Calculated properties

We ran PBEsol on Cd<sub>4</sub>AtCl<sub>7</sub> (P1, #1) (remark: doubtful: the cell and its end members may not have kept one structure) and found that its energy of mixing from CdAt2 and CdCl2 in the I-42d structure is 2.89 meV/atom.